Calculated properties

hexagonal Co (P6₃/mmc), sheared along [1̄21̄0] on (101̄0), cell otherwise free to relax by PBEsol -> Cauchy shear stress τ under 17.5% shear deformation 7.93 GPa
Si atom inserted into amorphous Mo₂C, starting positions at the largest voids, after relaxation, mean over sites by RPBE on r2SCAN geometries (remark: not checked against measurements; a learned potential made the glass) -> solution energy with bulk silicon as the reference state 0.47 eV
the aqueous cleavage of the Si-Si bond of Si(SiH3)F2-SiH3 (a cluster model of silicon) by HF2⁻, 4 further explicit waters, etchant at 1 mol/L, an alternative to the lowest path found, associative path by r2SCAN-D4/SMD//B3LYP-D4 (remark: this method missed its lab check; rough, as a constrained structure stands in for a saddle) -> Gibbs free energy barrier at 25 °C (largest rise from the reactants or any preceding minimum) 56.1 kJ/mol
Si–Br bond scission by HF₂⁻(aq) in the Si(SiH₃)₃–Br cluster representing a halogen-etched Si surface, plus 2 explicit H2O, etchant conc. 1 M, proceeding associatively by ωB97M-V/SMD//B3LYP-D4 (remark: this method missed its lab check; rough, as its top isn't a saddle) -> Gibbs free energy barrier at 25 °C (largest rise from the reactants or any preceding minimum) 28.9 kJ/mol, per-bond log10 TST rate (rate in s⁻¹) for 1 M etchant at T = 25 °C 7.7, log_10 of the per-bond second-order Eyring rate constant (M⁻¹ s⁻¹) at 25 °C in the dilute limit 7.7
*AlH(CH₃)₂ decomposition to *AlH(CH₃) + *CH₃ over the Al-terminated (110) facet of Al₃Ti already covered by 10.0 Cl adatoms per nm², lateral cell area: 1.4 nm² by harmonic transition-state theory on r2SCAN+rVV10//rev-vdW-DF2 (remark: the same calculation in rev-vdW-DF2 missed its lab check on clean surfaces' barriers; the surface itself rearranges; an adsorbed state may be short-lived; the layer has a lower arrangement that the search missed; may include a further rebuilding of the surface; only an estimate, as no saddle converged) -> log10 kf(200 °C) in s⁻¹ -0.5, log10 kf(300 °C) in s⁻¹ 1.5, log10 kf(400 °C) in s⁻¹ 2.9
β-Si₃N₄(0001) with surface densities of 6.0 NH₂/nm² and 6.0 NH/nm², etch step (*N)2(*NH)SiF + HF(g) + NH3(g) → (*N)2SiF2···*NH2 + NH3(g) (HF adding across the Si-N back bond (to *NH), with NH3 as the proton's relay), A = 1.50 nm² per surface cell by transition-state theory on HSE06-D3(BJ)//r2SCAN+rVV10 (remark: r2SCAN+rVV10 missed its lab check on barriers) -> log10 of the surface reaction rate constant in s⁻¹ at 25 °C, from the adsorbed state -16.1, log10 of the surface reaction rate constant in s⁻¹ at 250 °C, from the adsorbed state -4.2, log10 of the surface reaction rate constant in s⁻¹ at 600 °C, from the adsorbed state 2.1
breaking of the Si-O bond in a cluster model of SiO₂, Si(OSiH₃)(OH)₂-OSiH₃, on reaction with H₃PO₄ in the aqueous phase, plus 6 explicit H2O, etchant conc. 1 M, proceeding associatively by ωB97M-V/SMD//B3LYP-D4 (remark: this method missed its lab check) -> electronic energy of the entrance-channel complex relative to the separated-reactant asymptote -55.7 kJ/mol, electronic energy of TS1 (Si–O bond formation) relative to the isolated reactants -18.2 kJ/mol, Eel(INT1, adduct) − Eel(separated reactants) -31.9 kJ/mol, electronic energy of TS2 (H transfer) relative to the separated reactants -6.3 kJ/mol, ΔEel(separated reactants → adduct IM2) -20.0 kJ/mol, electronic energy ΔE of the third TS (rupture of the Si–O bond) measured from the isolated reactants -14.1 kJ/mol
wurtzite AlN (P6₃mc), (C_N–Vac_Al) defect complex, net spin moment: 1 μB for charge -1, 0 μB for charge -2 by DD-r2SCAN (remark: one charge is never the lowest (negative U); a lower electronic state was found; such values missed their lab check) -> Franck–Condon energy EFC in final charge state -1, from the ground-state geometry of initial charge state -2 0.73 eV, Huang–Rhys factor for lattice relaxation after the charge-state change -2 → -1, evaluated in charge state -1 11, ħΩ (charge -1, -1/-2 configuration coordinate) 58 meV, Franck–Condon energy EFC in final charge state -2, from the ground-state geometry of initial charge state -1 0.78 eV, Huang–Rhys factor for lattice relaxation after the charge-state change -1 → -2, evaluated in charge state -2 11, ħΩ (charge -2, -1/-2 configuration coordinate) 61 meV